Computed values

Formula & System & Method & Remark & Result \\
\hline
a free-standing (101) film of 5 cation layers cut from polar orthorhombic (Pca21) Hf0.5Zr0.5O2 & polar axis c, Hf and Zr in alternate planes, bare & r²SCAN+rVV10 & not checked against measurements; it may have no barrier to the lower form; only metastable & average bond length d$_{avg}$ in cation layer 1 counted from the face on the positive side of the polarization 2.065 Å; average bond length d$_{avg}$ in cation layer 2 counted from the face on the positive side of the polarization 2.124 Å; average bond length d$_{avg}$ in cation layer 3 counted from the face on the positive side of the polarization 2.149 Å; average bond length d$_{avg}$ in cation layer 4 counted from the face on the positive side of the polarization 2.105 Å; average bond length d$_{avg}$ in cation layer 5 counted from the face on the positive side of the polarization 2.056 Å \\
unsupported monoclinic θ-Al$_{2}$O$_{3}$(100) film (C2/m, 2 cation layers) & indexing cell: 11.8 × 2.9 × 5.6 Å, adsorbates: none & r²SCAN+rVV10 & not checked against measurements & avg. bond length (cation layer no. 1 from the surface, top/bottom avg.) 1.836 Å \\
a free-standing (112) film of 8 cation layers cut from tetragonal (P42/nmc) HfO2 & indexed on a 3.6 × 3.6 × 5.2 Å cell, with 1 × (O replaced by 2 Cl) on each face per 36 Å² cell & r²SCAN+rVV10 & not checked against measurements; it may have no barrier to the lower form; only metastable & avg. bond length (cation layer no. 1 from the surface, top/bottom avg.) 2.164 Å; avg. bond length (cation layer no. 2 from the surface, top/bottom avg.) 2.099 Å; avg. bond length (cation layer no. 3 from the surface, top/bottom avg.) 2.165 Å; avg. bond length (cation layer no. 4 from the surface, top/bottom avg.) 2.135 Å \\
a free-standing (-101) film of 8 cation layers cut from monoclinic (P21/c) ZrO2 & with 1 NH3 taken up on each face per 35 Å² cell & r²SCAN+rVV10 & not checked against measurements & avg. bond length (cation layer no. 1 from the surface, top/bottom avg.) 2.125 Å; avg. bond length (cation layer no. 2 from the surface, top/bottom avg.) 2.142 Å; avg. bond length (cation layer no. 3 from the surface, top/bottom avg.) 2.146 Å; avg. bond length (cation layer no. 4 from the surface, top/bottom avg.) 2.144 Å \\
unsupported (001) nanosheet of 4 cation layers taken from the Pbcn polymorph of TiO$_{2}$ (isostructural with α-PbO$_{2}$) & indexing cell: 4.5 × 5.5 × 4.9 Å, adsorbates: none & r²SCAN+rVV10 & not checked against measurements & avg. bond length (cation layer no. 1 from the surface, top/bottom avg.) 1.872 Å; avg. bond length (cation layer no. 2 from the surface, top/bottom avg.) 1.931 Å \\
unsupported (0001) nanosheet of 3 cation layers taken from the wurtzite polymorph of AlN (P6_3mc) & 3 H⁺ on the negative surface balanced by as many OH⁻ on the positive surface, adsorbed in a 33 Å² (2×2) cell & r²SCAN+rVV10 & not checked against measurements & average bond length d$_{avg}$ in cation layer 1 counted from the face on the positive side of the polarization 1.936 Å; average bond length d$_{avg}$ in cation layer 2 counted from the face on the positive side of the polarization 1.878 Å; average bond length d$_{avg}$ in cation layer 3 counted from the face on the positive side of the polarization 1.876 Å \\
free-standing rock-salt (Fm-3m) MgO(210) slab with 26 cation layers & zero adsorbate coverage & r²SCAN+rVV10 & not checked against measurements & avg. bond length (cation layer no. 1 from the surface, top/bottom avg.) 2.033 Å; avg. bond length (cation layer no. 2 from the surface, top/bottom avg.) 2.044 Å; avg. bond length (cation layer no. 3 from the surface, top/bottom avg.) 2.093 Å; avg. bond length (cation layer no. 4 from the surface, top/bottom avg.) 2.089 Å; avg. bond length (cation layer no. 5 from the surface, top/bottom avg.) 2.102 Å; avg. bond length (cation layer no. 6 from the surface, top/bottom avg.) 2.087 Å \\
unsupported (0001) nanosheet of 3 cation layers taken from the wurtzite polymorph of GaN (P6_3mc) & 2×2 cell (35 Å²), adsorbed ion pairs at 3 per cell, F⁻ on the positive face, H⁺ on the negative face & r²SCAN+rVV10 & not checked against measurements & average bond length d$_{avg}$ in cation layer 1 counted from the face on the positive side of the polarization 1.981 Å; average bond length d$_{avg}$ in cation layer 2 counted from the face on the positive side of the polarization 1.951 Å; average bond length d$_{avg}$ in cation layer 3 counted from the face on the positive side of the polarization 1.937 Å \\
a free-standing (110) film of 8 cation layers cut from cubic (fluorite, Fm-3m) CeO2 & with 2 × (O replaced by 2 F) on each face per 42 Å² cell & r²SCAN+rVV10 & not checked against measurements & avg. bond length (cation layer no. 1 from the surface, top/bottom avg.) 2.236 Å; avg. bond length (cation layer no. 2 from the surface, top/bottom avg.) 2.337 Å; avg. bond length (cation layer no. 3 from the surface, top/bottom avg.) 2.351 Å; avg. bond length (cation layer no. 4 from the surface, top/bottom avg.) 2.350 Å \\
a free-standing (010) film of 9 cation layers cut from β (C2/m) Ga2O3 & indexed on a 12.2 × 3.0 × 5.8 Å cell, bare & r²SCAN+rVV10 & not checked against measurements & avg. bond length (cation layer no. 1 from the surface, top/bottom avg.) 1.851 Å; avg. bond length (cation layer no. 2 from the surface, top/bottom avg.) 1.897 Å; avg. bond length (cation layer no. 3 from the surface, top/bottom avg.) 1.930 Å; avg. bond length (cation layer no. 4 from the surface, top/bottom avg.) 1.931 Å; avg. bond length (cation layer no. 5 from the surface, top/bottom avg.) 1.930 Å \\